DFT results

Crystal	Symmetry	Method	Result
Fe-Rh compound Fe3Rh	Immm, #71	r2SCAN meta-GGA	ρλ along the worst axis 12.0 ×10⁻¹⁶ Ω m²; transport spin polarisation 60 %
Sn2TeSe2	Immm, #71	r2SCAN+rVV10	ρλ along the worst axis 32.6 ×10⁻¹⁶ Ω m²
Mg5ZrIr6	Cmmm	r2SCAN meta-GGA	ρλ along the worst axis 10.5 ×10⁻¹⁶ Ω m²
Ti2Ir3Sn2	R3m	r2SCAN meta-GGA	ρλ along the worst axis 42.5 ×10⁻¹⁶ Ω m²; transport spin polarisation 100 %
Zr2Cu4As5	I4/mmm	r2SCAN meta-GGA	ρλ along the worst axis 83.5 ×10⁻¹⁶ Ω m²
Zn-Ga-Al compound Zn5Ga6Al	C2/m, #12	r2SCAN meta-GGA	ρλ along the worst axis 12.3 ×10⁻¹⁶ Ω m²
TiTaSn4	I4/mcm	r2SCAN meta-GGA	ρλ along the worst axis 20.6 ×10⁻¹⁶ Ω m²
Mg-Ni compound MgNi8	I4/mmm, #139	r2SCAN meta-GGA	ρλ along the worst axis 8.96 ×10⁻¹⁶ Ω m²; transport spin polarisation 64 %
La-Ir-Ag-Sn compound La2Ir3AgSn4	P-4m2, #115	r2SCAN meta-GGA	ρλ along the worst axis 69.4 ×10⁻¹⁶ Ω m²
Y-Pd-Ga compound Y2PdGa10	I4/mmm, #139	r2SCAN meta-GGA	ρλ along the worst axis 67.0 ×10⁻¹⁶ Ω m²
Ce-Pt-In-Sn compound Ce3Pt3In2Sn	Amm2, #38	r2SCAN meta-GGA	ρλ along the worst axis 37.2 ×10⁻¹⁶ Ω m²
Ca2Rh4AlSi3 (calcium rhodium aluminum silicide)	P-4m2, #115	r2SCAN meta-GGA	ρλ along the worst axis 27.4 ×10⁻¹⁶ Ω m²